Computed values

formula	case	functional	remark	result
the transition state of the gas-phase abstraction Cu(dmap)2 + H → Cu(CH3N(CH2)CH2CH(CH3)O)(dmap) + H2	singlet path; dmap: 1-dimethylamino-2-propoxide	ωB97X-D3(BJ)	spin-contaminated	magnitude of the imaginary frequency 412 cm-1; Cu-H distance (additional bond between the two reactants) 1.78 Å; Cu-H Mayer bond order (additional bond between the two reactants) 0.37; total Hirshfeld charge on the first reactant's atoms 0.05 e; magnitude of the net spin population on the first reactant's atoms 0.08
transition state of the gas-phase reaction CoCp(CO) + Si(NH2)4 → CoH(NHSi(NH2)3)Cp(CO)	singlet path; second reactant: a molecular model of an amino group; surface modeled: silicon nitride	ωB97X-D3(BJ)	-	magnitude of the imaginary frequency 985 cm-1; total Hirshfeld charge on the first reactant's atoms 0.13 e
the transition state of the gas-phase ligand exchange MoOF4 + Al(CH3)3 → MoO(CH3)F3 + Al(CH3)2F	singlet path, step 2 of 2	ωB97X-D3(BJ)	-	magnitude of the imaginary frequency 69 cm-1; total Hirshfeld charge on the first reactant's atoms -0.16 e
transition state of the gas-phase abstraction Ni(acac)2 + Cl → Ni(CH3C(O)CHC(CH2)O)(acac) + HCl	quartet path; acac: acetylacetonate	ωB97X-D3(BJ)	-	magnitude of the imaginary frequency 1008 cm-1; C-Cl distance (additional bond between the two reactants) 2.83 Å; C-Cl Mayer bond order (additional bond between the two reactants) 0.12; total Hirshfeld charge on the first reactant's atoms 0.19 e; net spin population on the first reactant's atoms 2.56
MoCl4 + N2H4 → Mo(NH2NH)Cl3 + HCl protolysis transition state in the gas phase	triplet path	ωB97X-D3(BJ)	-	magnitude of the imaginary frequency 196 cm-1; total Hirshfeld charge on the first reactant's atoms -0.22 e; net spin population on the first reactant's atoms 1.95
the transition state of the gas-phase insertion ZrF4 + SiH2 → Zr(SiH2F)F3	singlet path, step 2 of 2	ωB97X-D3(BJ)	-	magnitude of the imaginary frequency 100 cm-1; total Hirshfeld charge on the first reactant's atoms -0.10 e
gas-phase abstraction TS connecting the reactants NbCl5 + CH3 to the products NbCl4 + CH3Cl	doublet path	ωB97X-D3(BJ)	-	magnitude of the imaginary frequency 493 cm-1; Nb-C distance (additional bond between the two reactants) 4.05 Å; Nb-C Mayer bond order (additional bond between the two reactants) 0.16; total Hirshfeld charge on the first reactant's atoms -0.08 e; net spin population on the first reactant's atoms 0.31
gas-phase ligand-exchange TS for CrO2Cl2 + Si2H6 → CrH(O)2Cl + SiH3SiH2Cl	singlet path	ωB97X-D3(BJ)	-	magnitude of the imaginary frequency 200 cm-1; Cr-Si distance (additional bond between the two reactants) 3.01 Å; Cr-Si Mayer bond order (additional bond between the two reactants) 0.20; total Hirshfeld charge on the first reactant's atoms -0.12 e
transition state of the gas-phase silylation Ru(CH3)Cp(CO)2 + SiH4 → Ru(SiH3)Cp(CO)2 + CH4	singlet path	ωB97X-D3(BJ)	-	magnitude of the imaginary frequency 205 cm-1; Ru-H distance (additional bond between the two reactants) 1.57 Å; Ru-H Mayer bond order (additional bond between the two reactants) 0.57; total Hirshfeld charge on the first reactant's atoms 0.05 e
the transition state of the gas-phase ligand exchange Ti(N(CH3)2)4 + BH3 → TiH(N(CH3)2)3 + BH2N(CH3)2	singlet path, step 2 of 2	ωB97X-D3(BJ)	-	magnitude of the imaginary frequency 127 cm-1; Ti-B distance (additional bond between the two reactants) 3.18 Å; Ti-B Mayer bond order (additional bond between the two reactants) 0.17; total Hirshfeld charge on the first reactant's atoms 0.24 e
transition state in the vapor-phase reaction of Si(OCH3)3(CH2CH2CH3) and SiF(OH)(OSiH3)2 (product Si(OCH3)2(CH2CH2CH3)(OSiF(OSiH3)2), byproduct CH3OH)	singlet path; second reactant: a molecular model of a silanol beside a fluoride; surface modeled: silica	ωB97X-D3(BJ)	-	magnitude of the imaginary frequency 806 cm-1; total Hirshfeld charge on the first reactant's atoms 0.16 e
transition structure for W(NH2O)(OH)Cl2 formation by gas-phase addition of NH3 to WO2Cl2	singlet path, step 2 of 2	ωB97X-D3(BJ)	-	magnitude of the imaginary frequency 965 cm-1; total Hirshfeld charge on the first reactant's atoms -0.44 e
transition structure for the gas-phase insertion reaction between MoO2Cl2 and SiF2 to give MoO2(SiClF2)Cl	singlet path	ωB97X-D3(BJ)	-	magnitude of the imaginary frequency 37 cm-1; total Hirshfeld charge on the first reactant's atoms -0.05 e
transition state of the gas-phase oxidative addition Ru(dmbd)(CO)2 + CH3OH → RuH(CH3O)(dmbd)(CO)2	singlet path; dmbd: 2,3-dimethylbutadiene	ωB97X-D3(BJ)	-	magnitude of the imaginary frequency 1075 cm-1; total Hirshfeld charge on the first reactant's atoms 0.24 e
transition state of the gas-phase reaction MoO2Br2 + Si(OH)2(OSiH3)2 → MoO(OSi(OH)(OSiH3)2)(OH)Br2	singlet path; second reactant: a molecular model of a geminal silanol; surface modeled: silica	ωB97X-D3(BJ)	-	magnitude of the imaginary frequency 1392 cm-1; total Hirshfeld charge on the first reactant's atoms 0.09 e
the transition state of the gas-phase abstraction SiH2I2 + H → SiHI2 + H2	doublet path	ωB97X-D3(BJ)	-	magnitude of the imaginary frequency 896 cm-1; total Hirshfeld charge on the first reactant's atoms 0.00 e; net spin population on the first reactant's atoms 0.30
the transition state of the gas-phase abstraction SiBr4 + H → SiBr3 + HBr	doublet path	ωB97X-D3(BJ)	-	magnitude of the imaginary frequency 492 cm-1; total Hirshfeld charge on the first reactant's atoms -0.04 e; net spin population on the first reactant's atoms 0.57
the transition state of the gas-phase ligand exchange Cu(Me-amd) + AlH3 → CuH + AlH2(Me-amd)	singlet path, step 2 of 2; Me-amd: N,N'-dimethylacetamidinate	ωB97X-D3(BJ)	-	magnitude of the imaginary frequency 143 cm-1; Cu-Al distance (additional bond between the two reactants) 2.52 Å; Cu-Al Mayer bond order (additional bond between the two reactants) 0.28; total Hirshfeld charge on the first reactant's atoms 0.25 e
transition state for gas-phase oxidative addition of H2O to Ru(CO)4 to give RuH(OH)(CO)4	singlet path	ωB97X-D3(BJ)	-	magnitude of the imaginary frequency 1389 cm-1; total Hirshfeld charge on the first reactant's atoms 0.19 e
the transition state of the gas-phase addition MoO2Cl2 + CH3OH → MoO(CH3O)(OH)Cl2	singlet path	ωB97X-D3(BJ)	-	magnitude of the imaginary frequency 1355 cm-1; total Hirshfeld charge on the first reactant's atoms -0.02 e
Si(CH3)3(OCH3) + SiH(NH2)3 → SiH(CH3)3 + Si(NH2)3(OCH3) transition state (gas phase)	singlet path; second reactant: a molecular model of a hydride on nitride; surface modeled: silicon nitride	ωB97X-D3(BJ)	-	magnitude of the imaginary frequency 140 cm-1; total Hirshfeld charge on the first reactant's atoms 0.02 e
first-order saddle point along the gas-phase silylation pathway from SiCl(CH3)3 + Si2H6 to CH3Si(CH3)2SiH3 + SiH3Cl	singlet path	ωB97X-D3(BJ)	-	magnitude of the imaginary frequency 293 cm-1; Si-Si distance (additional bond between the two reactants) 2.86 Å; Si-Si Mayer bond order (additional bond between the two reactants) 0.26; total Hirshfeld charge on the first reactant's atoms -0.02 e
transition state of the gas-phase reaction Ru(EtCp)(dmpd) + C6H5OH → Ru(OC6H5)(dmpd) + EtCpH	singlet path; second reactant: a molecular model of a phenolic hydroxyl; surface modeled: an oxidised carbon mask, or a resist; EtCpH: 1-ethylcyclopentadiene, dmpd: 2,4-dimethylpentadienyl	ωB97X-D3(BJ)	-	magnitude of the imaginary frequency 1066 cm-1; total Hirshfeld charge on the first reactant's atoms 0.18 e
the transition state of the gas-phase reaction SiCl3(CH2CH2CH3) + HOSiH2OSiH2OH → SiCl2(CH2CH2CH3)(OSiH2OSiH2OH) + HCl	singlet path; path: proton relay through the neighboring OH; second reactant: a molecular model of a pair of neighbouring silanols; surface modeled: silica	ωB97X-D3(BJ)	-	magnitude of the imaginary frequency 393 cm-1; Cl-Si distance (additional bond between the two reactants) 2.96 Å; Cl-Si Mayer bond order (additional bond between the two reactants) 0.16; total Hirshfeld charge on the first reactant's atoms -0.26 e
WCl5 + SiF(OSiH3)3 → WCl4F + SiCl(OSiH3)3 transition state (gas phase)	doublet path; second reactant: a molecular model of a fluoride; surface modeled: silica	ωB97X-D3(BJ)	-	magnitude of the imaginary frequency 126 cm-1; total Hirshfeld charge on the first reactant's atoms 0.06 e; net spin population on the first reactant's atoms 0.99
transition state of the gas-phase silylation Pt(MeCp)(CH3)3 + SiH4 → Pt(SiH3)(CH3)3 + MeCpH	singlet path; MeCpH: 1-methylcyclopentadiene	ωB97X-D3(BJ)	-	magnitude of the imaginary frequency 1091 cm-1; Pt-H distance (additional bond between the two reactants) 1.75 Å; Pt-H Mayer bond order (additional bond between the two reactants) 0.31; C-Si distance (additional bond between the two reactants) 4.52 Å; C-Si Mayer bond order (additional bond between the two reactants) 0.13; total Hirshfeld charge on the first reactant's atoms 0.10 e
gas-phase ligand-exchange TS for Rh(CH2CHCH2)(CO)2 + BH3 → RhH(CO)2 + BH2CH2CHCH2	singlet path, step 1 of 2	ωB97X-D3(BJ)	-	magnitude of the imaginary frequency 131 cm-1; Rh-B distance (additional bond between the two reactants) 2.45 Å; Rh-B Mayer bond order (additional bond between the two reactants) 0.28; total Hirshfeld charge on the first reactant's atoms 0.16 e
saddle point of the gas-phase Al(CH3)3 + c-(OSiH2OSiH2OSiH2OSiH2) → Al(OSiH2OSiH2OSiH2OSiH2CH3)(CH3)2 reaction	singlet path; second reactant: a molecular model of a siloxane ring of four Si; surface modeled: silica	ωB97X-D3(BJ)	-	magnitude of the imaginary frequency 164 cm-1; Al-Si distance (additional bond between the two reactants) 2.81 Å; Al-Si Mayer bond order (additional bond between the two reactants) 0.13; total Hirshfeld charge on the first reactant's atoms 0.11 e
transition state of the gas-phase reaction MoO2Br2 + Si(OH)(CH3)(OSiH3)2 → MoO2(OSi(CH3)(OSiH3)2)Br + HBr	singlet path; second reactant: a molecular model of a silanol beside a methyl; surface modeled: a low-k organosilicate	ωB97X-D3(BJ)	-	magnitude of the imaginary frequency 626 cm-1; total Hirshfeld charge on the first reactant's atoms 0.03 e
transition state of the gas-phase ligand exchange Ir(acac)(cod) + BH3 → IrH(cod) + BH2OC(CH3)(CHC(CH3)(O))	singlet path, step 2 of 2; acac: acetylacetonate, cod: 1,5-cyclooctadiene	ωB97X-D3(BJ)	-	magnitude of the imaginary frequency 62 cm-1; Ir-B distance (additional bond between the two reactants) 2.29 Å; Ir-B Mayer bond order (additional bond between the two reactants) 0.56; total Hirshfeld charge on the first reactant's atoms 0.21 e
HfI4 + Si(NH2)(OSiH3)3 → Hf(NH2)I3 + SiI(OSiH3)3 transition state (gas phase)	singlet path; second reactant: a molecular model of an amino group on oxide; surface modeled: silicon oxynitride	ωB97X-D3(BJ)	another of the model's groups binds in the highest saddle, which may lie too low	magnitude of the imaginary frequency 56 cm-1; Hf-O distance (additional bond between the two reactants) 2.19 Å; Hf-O Mayer bond order (additional bond between the two reactants) 0.45; I-Si distance (additional bond between the two reactants) 3.44 Å; I-Si Mayer bond order (additional bond between the two reactants) 0.12; total Hirshfeld charge on the first reactant's atoms -0.17 e
transition state of the gas-phase oxidative addition CoCp(CO) + NH3 → CoH(NH2)Cp(CO)	triplet path	ωB97X-D3(BJ)	-	magnitude of the imaginary frequency 705 cm-1; total Hirshfeld charge on the first reactant's atoms 0.08 e; net spin population on the first reactant's atoms 1.91